Calculated properties

We ran PBEsol on HSE06 geometries on a Si dangling bond (backed by three Si, a centre of the Pb family) (charge 0; spin moment 1 μB; 1.2 Å into the Si from the interface; nearest its centre are Si at 0.0 Å, Si at 2.4 Å and Si at 2.4 Å) in a stack of SiO2 film on the Si(110) substrate in model 2 (remark: atoms' shifts narrowly missed their lab check; one small model of the interface) and found that its defect-induced Si 2p BE shift without final-state effects (one atom 3.7 Å from the defect center, lower signed value of the 2 site types there) is -0.02 eV, its change in Si 2p binding energy on introducing the defect (initial-state model, single atom, higher in value of 2 kinds of site 3.7 Å from the defect centre) is 0.05 eV, its defect-induced initial-state O 1s CLS of a single atom at 3.7 Å from the centre of the defect is -0.01 eV, its defect-induced Si 2p BE shift without final-state effects (one atom 3.8 Å from the defect center, lower signed value of the 2 site types there) is -0.01 eV, its change in Si 2p binding energy on introducing the defect (initial-state model, single atom, higher in value of 2 kinds of site 3.8 Å from the defect centre) is 0.05 eV and its defect-induced initial-state Si 2p binding-energy shift averaged over 2 atoms 3.9 Å from the defect center is -0.01 eV.